Computed values

| Formula | System | Method | Remark | Result |
|---|---|---|---|---|
| amorphous SiO2 with 4.1×10¹⁴ OH/cm² | reaction O-[C10H23Si]* + HfCl4 → O-HfCl3* + [C10H23Si]Cl at a full inhibitor layer of (dimethylamino)dimethyl(octyl)silane (bound by SiMe2(nOct)(NMe2) + H* → SiC10H23* + C2H7N; 2.8 per nm²), surface cell area 1.45 nm², p = 10 Pa | transition-state theory on r²SCAN+rVV10 | not checked against measurements; an unconfirmed saddle; one patch of a glass that a learned potential made; the slab has a lower form; with estimated vibrations | log10 of the net rate per site in s⁻¹, ignoring competing reactions (150 °C) -19.8; log10 of the net rate per site in s⁻¹, ignoring competing reactions (250 °C) -16.2; log10 of the net rate per site in s⁻¹, ignoring competing reactions (350 °C) -13.7 |
| amorphous HfO2 with 6.7×10¹⁴ OH/cm² | reaction O-H* + Hf(NMe2)4 → O-Hf(NMe2)3* + HNMe2 (Hf(NMe2)4 = tetrakis(dimethylamido)hafnium) at a full inhibitor layer of pinacolborane (bound by HBpin + H* → BC6H12O2* + H2; 3.3 per nm²), surface cell area 1.19 nm², p = 10 Pa | transition-state theory on optB88-vdW//r²SCAN+rVV10 | not checked against measurements; from a constrained structure, not a true saddle; one patch of a glass that a learned potential made; the final products' energy is unknown; with estimated vibrations | log10 of the net rate per site in s⁻¹, ignoring competing reactions (150 °C) -75.2; log10 of the net rate per site in s⁻¹, ignoring competing reactions (250 °C) -61.8; log10 of the net rate per site in s⁻¹, ignoring competing reactions (350 °C) -52.7 |
| W (110), bare | reaction C4H10N* + H2O → BuNH2 + OH* at a full inhibitor layer of butylamine (bound by BuNH2 → C4H10N* + ½ H2; 6.1 per nm²), surface cell area 1.48 nm², p = 10 Pa | transition-state theory on optB88-vdW//r²SCAN+rVV10 | r2SCAN+rVV10 missed its lab check on layers' densities and losses; the loss may only thin the layer | log10 of the net rate per site in s⁻¹, ignoring competing reactions (150 °C) -5.4; log10 of the net rate per site in s⁻¹, ignoring competing reactions (250 °C) -4.1; log10 of the net rate per site in s⁻¹, ignoring competing reactions (350 °C) -3.2; log10 of the net rate per site in s⁻¹, ignoring competing reactions (450 °C) -2.5 |
| bare Cu(111) | reaction SiH3(NSi2H6) → SiH3* + NSi2H6* at a full inhibitor layer of butanethiol (bound by BuSH → C4H9S* + ½ H2; 6.1 per nm²), less one molecule per cell,, 1.48 nm² cell, gas at 10 Pa | transition-state theory on rev-vdW-DF2//r²SCAN+rVV10 | not checked against measurements; from a constrained structure, not a true saddle; includes a rearrangement of the surface; other bonds change too; the inhibitors move aside, over an unknown barrier; the product can fall back, so it assumes a further step that takes 1 s; with estimated vibrations | log10 of the net rate per site in s⁻¹, ignoring competing reactions (150 °C) -30.9; log10 of the net rate per site in s⁻¹, ignoring competing reactions (250 °C) -27.9; log10 of the net rate per site in s⁻¹, ignoring competing reactions (350 °C) -25.8 |
| bare TiN(100) | reaction [CH3O]* + Ru(tmm)(CO)3 → [CH3O]Ru(tmm)(CO)2* + CO (Ru(tmm)(CO)3 = tricarbonyl(trimethylenemethane)ruthenium) at a full inhibitor layer of trimethoxy(phenyl)silane (bound by SiPh(OMe)3 → SiC8H11O2* + CH3O*; 1.1 per nm²), 1.78 nm² cell, gas at 10 Pa | transition-state theory on rev-vdW-DF2//r²SCAN+rVV10 | not checked against measurements; from a constrained structure, not a true saddle; with estimated vibrations | log10 of the net rate per site in s⁻¹, ignoring competing reactions (150 °C) -18.3; log10 of the net rate per site in s⁻¹, ignoring competing reactions (250 °C) -15.3; log10 of the net rate per site in s⁻¹, ignoring competing reactions (350 °C) -13.3 |
| Ru (0001), bare | reaction HfCl4 → HfCl3* + Cl* at a full inhibitor layer of p-toluidine (bound by toluidine → C7H8N* + ½ H2; 1.9 per nm²), less one molecule per cell,, surface cell area 1.57 nm², p = 10 Pa | transition-state theory on r²SCAN+rVV10 | not checked against measurements; the product can fall back, so it assumes a further step that takes 1 s; with estimated vibrations | log10 of the net rate per site in s⁻¹, ignoring competing reactions (150 °C) 4.0; log10 of the net rate per site in s⁻¹, ignoring competing reactions (250 °C) 3.5; log10 of the net rate per site in s⁻¹, ignoring competing reactions (350 °C) 3.1 |